lithium thiocyanate (LiSCN) in No. 62; hybrid DFT (HSE06); calculated least direct gap 5.11 eV; density 1.75 g/cm³; energy above competing phases 179 meV/atom
Bi2Se2S in R-3m; hybrid DFT (HSE06); calculated least direct gap 0.66 eV; calculated band gap with spin-orbit coupling 0.09 eV